{"compound": "O at the coherent twin boundary of a Σ3 (111)[1-10] symmetric tilt bicrystal of fcc Cu", "system": "interstitial impurity, 6.02 impurity atoms per nm²", "method": "r2SCAN", "smallest distance between an oxygen atom and any copper atom [angstrom]": 2.00, "net Bader charge of the O solute atom [e]": -1.16, "normal expansion relative to the clean grain boundary [angstrom]": 0.55}
{"compound": "corundum-type Ga2O3", "system": "point defect Ti_Ga, q = +1, defect density 1×10²⁰ cm⁻³, without phonon-carrier scattering", "method": "PBEsol (partly with r2SCAN force constants) + T-matrix and Boltzmann transport", "remark": "the same calculation in r2SCAN missed its lab check on dopants that give free carriers", "average phonon-defect scattering rate at 1.5 THz due to the mass difference only [ns⁻¹]": 0.027, "average phonon-defect scattering rate at 2 THz due to the mass difference only [ns⁻¹]": 0.092, "average phonon-defect scattering rate at 3 THz due to the mass difference only [ns⁻¹]": 0.62, "average phonon-defect scattering rate at 4 THz due to the mass difference only [ns⁻¹]": 4.0, "average phonon-defect scattering rate at 6 THz due to the mass difference only [ns⁻¹]": 11, "average phonon-defect scattering rate at 8 THz due to the mass difference only [ns⁻¹]": 15}